Simulation summary

DFT (r2SCAN) run on orthorhombic CsNb2O5 (#62) finished: modulus of rigidity = 31 GPa, Young's modulus (Y) = 80 GPa